Simulation summary

[GGA-PBEsol] HfZrTiN3 (space group P3m1), Mo substituting for Hf, 1 in 4: substitution energy E_sub = 2.9 eV
[PW91] Ir2Pd (space group I4/mmm), Ag substituting for Ir, 1 in 18 (remark: doubtful: it includes the strain energy of another functional's geometry): substitution energy E_sub = 1.1 eV
[DFT-LDA] Si2GeSn (space group R3m), P substituting for Si (next to 1 Ge and 3 Sn), 1 in 14 (remark: doubtful): substitution energy E_sub = 0.0 eV
[PET-MAD-S 1.6 (machine-learned potential)] SnGeSi3 (space group No. 160), point defect In_Sn (site 2 of 2), 1 out of 6: substitution energy E_sub = 0.3 eV
[GGA-PBE] copper(I) oxide (Cu2O) (space group No. 67), point defect Cl_O, 1-in-8 doping, with +2.4% equibiaxial strain parallel to (110) (remark: doubtful): substitution energy E_sub = 2.7 eV
[PBE+D3] Ga3AlO6 (space group No. 146), point defect In_Al, 1 out of 4 (remark: doubtful: it includes the strain energy of another functional's geometry): substitution energy E_sub = 4.4 eV
[GGA-PBEsol] NiCo3Si8 (space group No. 221), point defect As_Si, 1 out of 16: substitution energy E_sub = 0.9 eV
[DFT-LDA] VMoW2S8 (space group No. 25), point defect Sb_W (site 1 of 2), 1 out of 4: substitution energy E_sub = 5.9 eV